W–O bond cleavage in WO2(OH)-OWO2OH (a cluster model of WO3) by HF2⁻ in aqueous solution, microsolvated by 3 extra waters, 1 mol/L etchant, metal binds the entering ligand first
functional: ωB97M-V/SMD//B3LYP-D4
remark: this method missed its lab check; the change with temperature is unreliable; the metal has fewer neighbors than in many solids, so may react far more easily than its film; the metal may hold too few waters; ωB97M-V's barriers on metals are below measured ones; forms with a further bridge, which can be much lower, were left out
Gibbs energy barrier at 80 °C (largest rise from the reactants or any minimum reached first): 52.5 kJ/mol
log10 of the Eyring rate per bond in s⁻¹ (80 °C, 1 mol/L of etchant): 5.1

the aqueous cleavage of the Si-Br bond of Si(SiH3)3-Br (a cluster model of silicon after a halogen's etch) by HF2⁻, 6 further explicit waters, etchant at 1 mol/L, associative path
functional: ωB97M-V/SMD//B3LYP-D4
remark: this method missed its lab check; the change with temperature is unreliable
Gibbs energy barrier at 80 °C (largest rise from the reactants or any minimum reached first): 30.6 kJ/mol
log10 of the Eyring rate per bond in s⁻¹ (80 °C, 1 mol/L of etchant): 8.3